Computed values

- reduced-density amorphous InGaZnO<sub>4</sub> (ρ = 5.53 g cm⁻³), O atom (of a hydroxyl; neighbours Ga at 1.95 Å (which has 4 O), Zn at 2.07 Å (5 O), Zn at 2.36 Å (5 O); H at 0.968 Å; 0.97 Å from the defect) at interstitial H (charge +1; as a hydroxyl; nearest metals Ga at 2.3 Å, Zn at 2.6 Å, Zn at 2.9 Å, Zn at 3.6 Å and Zn at 3.6 Å), 1 eV broadening, energy scale calibrated to ZnO's measured peak: r2SCAN with a full core hole (remark: such values missed their lab check; a learned potential made the glass; includes a lasting rearrangement of the glass) O K-edge XANES onset energy at σ = 0.25 Mb 533.69 eV, centroid energy of the O K-edge absorption spectrum between 528 and 548 eV 539.22 eV, oxygen K-edge absorption peak energy (1st of 3 peaks) 535.6 eV, hν at the 2nd of 3 O K-edge absorption maxima 539.1 eV, position of the 3rd of 3 oxygen K-edge X-ray absorption peaks 545.0 eV
- non-crystalline In–Ga–Zn oxide with [In]:[Ga]:[Zn] = 1:3:6, O atom (neighbours Zn at 1.88 Å (which has 4 O), Zn at 1.94 Å (3 O), In at 2.11 Å (5 O), Zn at 2.41 Å (5 O); 3.21 Å from the defect) at an O vacancy (charge 0; the missing O was bonded to 1 Ga and 3 Zn; nearest metals Zn at 1.5 Å, Zn at 1.6 Å, Zn at 1.9 Å, Ga at 2.6 Å and Zn at 3.1 Å), 1 eV broadening, energy scale calibrated to ZnO's measured peak: LAK with a full core hole on r2SCAN geometries (remark: such values missed their lab check; a learned potential made the glass; includes a lasting rearrangement of the glass) O K-edge XANES onset energy at σ = 0.25 Mb 531.47 eV, centroid energy of the O K-edge absorption spectrum between 528 and 548 eV 538.36 eV, oxygen K-edge absorption peak energy (1st of 4 peaks) 533.5 eV, hν at the 2nd of 4 O K-edge absorption maxima 536.3 eV, position of the 3rd of 4 oxygen K-edge X-ray absorption peaks 539.6 eV, energy of the 4th of 4 peaks in the oxygen K-edge X-ray absorption spectrum 544.9 eV
- non-crystalline In–Ga–Zn oxide with [In]:[Ga]:[Zn] = 2:2:1, O atom (of a hydroxyl; neighbours Ga at 1.99 Å (which has 4 O), In at 2.24 Å (6 O), In at 2.25 Å (6 O); H at 0.988 Å; 0.99 Å from the defect) at interstitial H (charge +1; as a hydroxyl; nearest metals In at 2.6 Å, Ga at 2.6 Å, In at 2.7 Å, Ga at 2.7 Å and Ga at 3.0 Å), 1 eV broadening, energy scale calibrated to ZnO's measured peak: r2SCAN with half a core hole (remark: such values missed their lab check; a learned potential made the glass) O K-edge XANES onset energy at σ = 0.25 Mb 534.12 eV, centroid energy of the O K-edge absorption spectrum between 528 and 548 eV 540.17 eV, oxygen K-edge absorption peak energy (1st of 3 peaks) 535.7 eV, hν at the 2nd of 3 O K-edge absorption maxima 539.8 eV, position of the 3rd of 3 oxygen K-edge X-ray absorption peaks 541.2 eV
- amorphous indium zinc oxide with an atomic In:Zn ratio of 1:1, O atom (neighbours In at 2.12 Å (which has 6 O), In at 2.13 Å (6 O), In at 2.15 Å (6 O), In at 2.57 Å (5 O)), defect-free, quenched sample 2, 1 eV broadening, energy scale calibrated to ZnO's measured peak: r2SCAN with a full core hole (remark: such values missed their lab check; a learned potential made the glass) O K-edge XANES onset energy at σ = 0.25 Mb 531.43 eV, centroid energy of the O K-edge absorption spectrum between 528 and 548 eV 538.14 eV, oxygen K-edge absorption peak energy (1st of 2 peaks) 533.4 eV, hν at the 2nd of 2 O K-edge absorption maxima 538.3 eV
- non-crystalline In–Ga–Zn oxide with [In]:[Ga]:[Zn] = 10:1:1, O atom (neighbours Ga at 1.90 Å (which has 5 O), Zn at 2.07 Å (5 O), In at 2.20 Å (6 O), In at 2.27 Å (7 O)), defect-free, quenched sample 3, 1 eV broadening, energy scale calibrated to ZnO's measured peak: r2SCAN with half a core hole (remark: such values missed their lab check; a learned potential made the glass) O K-edge XANES onset energy at σ = 0.25 Mb 531.72 eV, centroid energy of the O K-edge absorption spectrum between 528 and 548 eV 539.03 eV, oxygen K-edge absorption peak energy (1st of 3 peaks) 535.4 eV, hν at the 2nd of 3 O K-edge absorption maxima 537.1 eV, position of the 3rd of 3 oxygen K-edge X-ray absorption peaks 541.0 eV
- non-crystalline In–Ga–Zn oxide with [In]:[Ga]:[Zn] = 2:1:1, O atom (neighbours Ga at 1.82 Å (which has 4 O), In at 2.23 Å (6 O), In at 2.24 Å (5 O), Zn at 2.44 Å (5 O)), defect-free, quenched sample 2, 1 eV broadening, energy scale calibrated to ZnO's measured peak: r2SCAN with half a core hole (remark: such values missed their lab check; a learned potential made the glass) O K-edge XANES onset energy at σ = 0.25 Mb 531.61 eV, centroid energy of the O K-edge absorption spectrum between 528 and 548 eV 538.34 eV, oxygen K-edge absorption peak energy (1st of 2 peaks) 534.5 eV, hν at the 2nd of 2 O K-edge absorption maxima 539.7 eV
- non-crystalline In–Ga–Zn oxide with [In]:[Ga]:[Zn] = 5:1:3, O atom (neighbours Zn at 2.05 Å (which has 4 O), In at 2.15 Å (6 O), In at 2.21 Å (5 O), In at 2.27 Å (6 O); 2.4 Å from the defect) at an O vacancy (charge +2; the missing O was bonded to 4 In; nearest metals In at 2.2 Å, In at 2.4 Å, In at 2.4 Å, In at 2.4 Å and Zn at 3.6 Å), 1 eV broadening, energy scale calibrated to ZnO's measured peak: LAK with a full core hole on r2SCAN geometries (remark: such values missed their lab check; a learned potential made the glass) O K-edge XANES onset energy at σ = 0.25 Mb 531.72 eV, centroid energy of the O K-edge absorption spectrum between 528 and 548 eV 537.86 eV, oxygen K-edge absorption peak energy (1st of 3 peaks) 533.5 eV, hν at the 2nd of 3 O K-edge absorption maxima 537.7 eV, position of the 3rd of 3 oxygen K-edge X-ray absorption peaks 546.6 eV
- amorphous In2O3, O atom (of a hydroxyl; neighbours In at 2.18 Å (which has 6 O), In at 2.18 Å (5 O), In at 2.57 Å (6 O); H at 0.970 Å; 0.97 Å from the defect) at interstitial H (charge +1; as a hydroxyl; nearest metals In at 2.6 Å, In at 2.6 Å, In at 2.8 Å, In at 2.8 Å and In at 3.5 Å), 1 eV broadening, energy scale calibrated to ZnO's measured peak: LAK with a full core hole on r2SCAN geometries (remark: such values missed their lab check; a learned potential made the glass) O K-edge XANES onset energy at σ = 0.25 Mb 533.44 eV, centroid energy of the O K-edge absorption spectrum between 528 and 548 eV 538.75 eV, oxygen K-edge absorption peak energy (1st of 2 peaks) 536.2 eV, hν at the 2nd of 2 O K-edge absorption maxima 540.3 eV
- non-crystalline In–Ga–Zn oxide with [In]:[Ga]:[Zn] = 1:1:4, O atom (neighbours Zn at 1.94 Å (which has 4 O), Zn at 1.97 Å (4 O), Zn at 2.13 Å (4 O), In at 2.13 Å (6 O)), defect-free, quenched sample 1, 1 eV broadening, energy scale calibrated to ZnO's measured peak: r2SCAN with a full core hole (remark: such values missed their lab check; a learned potential made the glass) O K-edge XANES onset energy at σ = 0.25 Mb 531.88 eV, centroid energy of the O K-edge absorption spectrum between 528 and 548 eV 538.38 eV, oxygen K-edge absorption peak energy (1st of 3 peaks) 533.9 eV, hν at the 2nd of 3 O K-edge absorption maxima 537.5 eV, position of the 3rd of 3 oxygen K-edge X-ray absorption peaks 543.6 eV
- non-crystalline In–Ga–Zn oxide with [In]:[Ga]:[Zn] = 4:2:3, O atom (of a hydroxyl; neighbours In at 2.08 Å (which has 6 O), In at 2.18 Å (5 O), Zn at 2.27 Å (5 O); H at 1.010 Å; 1.01 Å from the defect) at interstitial H (charge +1; as a hydroxyl; nearest metals Zn at 2.5 Å, Zn at 2.5 Å, In at 2.5 Å, Ga at 2.8 Å and Ga at 2.8 Å), 1 eV broadening, energy scale calibrated to ZnO's measured peak: r2SCAN with half a core hole (remark: such values missed their lab check; a learned potential made the glass) O K-edge XANES onset energy at σ = 0.25 Mb 532.40 eV, centroid energy of the O K-edge absorption spectrum between 528 and 548 eV 540.18 eV, oxygen K-edge absorption peak energy (1st of 4 peaks) 533.4 eV, hν at the 2nd of 4 O K-edge absorption maxima 537.7 eV, position of the 3rd of 4 oxygen K-edge X-ray absorption peaks 541.2 eV, energy of the 4th of 4 peaks in the oxygen K-edge X-ray absorption spectrum 543.1 eV
- amorphous In-Zn oxide (In:Zn = 1:3), O atom (neighbours Zn at 1.95 Å (which has 4 O), Zn at 2.13 Å (4 O), In at 2.18 Å (5 O), In at 2.30 Å (6 O); 2.21 Å from the defect) at an O vacancy (charge +2; the missing O was bonded to 1 In and 4 Zn; nearest metals Zn at 2.0 Å, Zn at 2.0 Å, In at 2.3 Å, Zn at 2.8 Å and Zn at 2.9 Å), 1 eV broadening, energy scale calibrated to ZnO's measured peak: r2SCAN with a full core hole (remark: such values missed their lab check; a learned potential made the glass) O K-edge XANES onset energy at σ = 0.25 Mb 531.65 eV, centroid energy of the O K-edge absorption spectrum between 528 and 548 eV 538.21 eV, oxygen K-edge absorption peak energy (1st of 3 peaks) 533.7 eV, hν at the 2nd of 3 O K-edge absorption maxima 535.8 eV, position of the 3rd of 3 oxygen K-edge X-ray absorption peaks 546.5 eV
- non-crystalline In–Ga–Zn oxide with [In]:[Ga]:[Zn] = 3:1:2, O atom (of a hydroxyl; neighbours Zn at 1.99 Å (which has 5 O), In at 2.21 Å (6 O), In at 2.45 Å (6 O); H at 0.967 Å; 0.97 Å from the defect) at interstitial H (charge +1; as a hydroxyl; nearest metals Zn at 2.5 Å, Ga at 2.5 Å, In at 2.6 Å, In at 2.8 Å and In at 2.9 Å), 1 eV broadening, energy scale calibrated to ZnO's measured peak: r2SCAN with a full core hole (remark: such values missed their lab check; a learned potential made the glass) O K-edge XANES onset energy at σ = 0.25 Mb 533.52 eV, centroid energy of the O K-edge absorption spectrum between 528 and 548 eV 539.36 eV, oxygen K-edge absorption peak energy (1st of 3 peaks) 535.7 eV, hν at the 2nd of 3 O K-edge absorption maxima 538.5 eV, position of the 3rd of 3 oxygen K-edge X-ray absorption peaks 545.1 eV
- amorphous Ga<sub>2</sub>O<sub>3</sub>, O atom (neighbours Ga at 1.87 Å (which has 5 O), Ga at 1.89 Å (5 O), Ga at 1.89 Å (4 O); 2.71 Å from the defect) at an O vacancy (charge +2; the missing O was bonded to 3 Ga; nearest metals Ga at 1.9 Å, Ga at 2.1 Å, Ga at 2.3 Å, Ga at 3.0 Å and Ga at 3.1 Å), 1 eV broadening, energy scale calibrated to ZnO's measured peak: LAK with a full core hole on r2SCAN geometries (remark: such values missed their lab check; a learned potential made the glass; includes a lasting rearrangement of the glass) O K-edge XANES onset energy at σ = 0.25 Mb 532.88 eV, centroid energy of the O K-edge absorption spectrum between 528 and 548 eV 539.11 eV, oxygen K-edge absorption peak energy (1st of 3 peaks) 534.9 eV, hν at the 2nd of 3 O K-edge absorption maxima 541.0 eV, position of the 3rd of 3 oxygen K-edge X-ray absorption peaks 546.8 eV
- non-crystalline In–Ga–Zn oxide with [In]:[Ga]:[Zn] = 1:2:1, O atom (neighbours Ga at 1.85 Å (which has 4 O), Ga at 1.97 Å (5 O), In at 2.10 Å (5 O)), defect-free, quenched sample 2, 1 eV broadening, energy scale calibrated to ZnO's measured peak: r2SCAN with a full core hole (remark: such values missed their lab check; a learned potential made the glass) O K-edge XANES onset energy at σ = 0.25 Mb 532.50 eV, centroid energy of the O K-edge absorption spectrum between 528 and 548 eV 538.42 eV, oxygen K-edge absorption peak energy (1st of 2 peaks) 533.8 eV, hν at the 2nd of 2 O K-edge absorption maxima 536.5 eV
- non-crystalline In–Ga–Zn oxide with [In]:[Ga]:[Zn] = 5:1:6, O atom (of a hydroxyl; neighbours Zn at 2.10 Å (which has 4 O), In at 2.28 Å (5 O), In at 2.36 Å (6 O); H at 0.998 Å; 1.0 Å from the defect) at interstitial H (charge +1; as a hydroxyl; nearest metals Zn at 2.5 Å, In at 2.6 Å, In at 2.7 Å, In at 3.1 Å and Ga at 3.2 Å), 1 eV broadening, energy scale calibrated to ZnO's measured peak: r2SCAN with a full core hole (remark: such values missed their lab check; a learned potential made the glass) O K-edge XANES onset energy at σ = 0.25 Mb 532.78 eV, centroid energy of the O K-edge absorption spectrum between 528 and 548 eV 539.36 eV, oxygen K-edge absorption peak energy (1st of 2 peaks) 534.4 eV, hν at the 2nd of 2 O K-edge absorption maxima 538.5 eV
- non-crystalline In–Ga–Zn oxide with [In]:[Ga]:[Zn] = 4:1:1, O atom (neighbours Ga at 1.85 Å (which has 4 O), In at 2.16 Å (6 O), In at 2.16 Å (5 O); 2.09 Å from the defect) at an O vacancy (charge +2; the missing O was bonded to 2 In and 1 Ga; nearest metals In at 2.1 Å, In at 2.2 Å, Ga at 2.2 Å, In at 3.2 Å and In at 3.9 Å), 1 eV broadening, energy scale calibrated to ZnO's measured peak: LAK with a full core hole on r2SCAN geometries (remark: such values missed their lab check; a learned potential made the glass) O K-edge XANES onset energy at σ = 0.25 Mb 531.80 eV, centroid energy of the O K-edge absorption spectrum between 528 and 548 eV 538.11 eV, oxygen K-edge absorption peak energy (1st of 5 peaks) 533.5 eV, hν at the 2nd of 5 O K-edge absorption maxima 536.0 eV, position of the 3rd of 5 oxygen K-edge X-ray absorption peaks 538.2 eV, energy of the 4th of 5 peaks in the oxygen K-edge X-ray absorption spectrum 543.2 eV